{"compound": "Ti6Al2N", "space_group": "I4/mmm", "system": "(001) face", "method": "r2SCAN", "E_surf [J/m^2]": 1.9}
{"compound": "NaScTe2", "space_group": "R-3m", "system": "(10-14) face", "method": "r2SCAN", "E_surf [J/m^2]": 0.3}
{"compound": "HfCo2B2", "space_group": "I4/mmm", "system": "(112) face, spin-unpolarized", "method": "r2SCAN", "E_surf [J/m^2]": 2.9}
{"compound": "MnNi7", "space_group": "Fm-3m", "system": "(111) face", "method": "r2SCAN", "E_surf [J/m^2]": 2.1}
{"compound": "NaC6H3O4N2·2H2O", "space_group": "P-1", "system": "(122) face", "method": "r2SCAN", "E_surf [J/m^2]": 0.2}
{"compound": "Gd2Rh2Hg", "space_group": "P4/mbm", "system": "(100) face", "method": "r2SCAN+rVV10", "E_surf [J/m^2]": 1.4}
{"compound": "TaGaAl2", "space_group": "I4/mmm", "system": "(112) surface", "method": "r2SCAN", "E_surf [J/m^2]": 1.7}
{"compound": "GaAl2As3", "space_group": "Cc", "system": "(101) face", "method": "r2SCAN", "E_surf [J/m^2]": 0.8}
{"compound": "CaRuO4", "space_group": "Pbcn", "system": "(101) surface", "method": "r2SCAN", "E_surf [J/m^2]": 0.5}
{"compound": "Sr2IrO5", "space_group": "Pna21", "system": "(010) face", "method": "r2SCAN+rVV10", "E_surf [J/m^2]": 1.2}
{"compound": "MnAl4", "space_group": "I4/m", "system": "(231) surface", "method": "r2SCAN", "E_surf [J/m^2]": 1.1}
{"compound": "Th2Zn17-type Sm2Fe15Al2", "system": "(11-20) face", "method": "r2SCAN", "E_surf [J/m^2]": 1.9}
{"compound": "YCu4Al", "space_group": "Cmmm", "system": "(131) face", "method": "r2SCAN", "E_surf [J/m^2]": 1.6}
{"compound": "Sr2MgTeO6", "space_group": "C2/m", "system": "(20-1) face", "method": "r2SCAN", "E_surf [J/m^2]": 1.4}
{"compound": "Cd5OS4", "space_group": "P21", "system": "(100) face", "method": "r2SCAN+rVV10", "E_surf [J/m^2]": 0.6}
{"compound": "Ag6AlF12", "space_group": "R-3", "system": "(0001) face", "method": "r2SCAN", "E_surf [J/m^2]": 0.2}
{"compound": "KReO4", "space_group": "I41/a", "system": "(112) surface", "method": "r2SCAN", "E_surf [J/m^2]": 0.2}
{"compound": "GdCo2Ni2B", "space_group": "Cmm2", "system": "(110) surface", "method": "r2SCAN", "E_surf [J/m^2]": 2.1}
{"compound": "Nb4CoSi", "space_group": "P4/mcc", "system": "(201) surface, no spin", "method": "r2SCAN", "E_surf [J/m^2]": 2.7}
{"compound": "HfZr2C2", "space_group": "C2/c", "system": "(131) face", "method": "r2SCAN", "E_surf [J/m^2]": 1.9}
{"compound": "C15 Au2Bi", "system": "(111) face", "method": "r2SCAN", "E_surf [J/m^2]": 0.6}
{"compound": "LaTi2Pd2", "space_group": "C2/m", "system": "(201) face", "method": "r2SCAN", "E_surf [J/m^2]": 1.3}
{"compound": "Zr4MnCu", "space_group": "I422", "system": "(211) face", "method": "r2SCAN", "E_surf [J/m^2]": 1.6}
{"compound": "LiCo5S8", "space_group": "F-43m", "system": "(311) face", "method": "r2SCAN", "E_surf [J/m^2]": 0.9}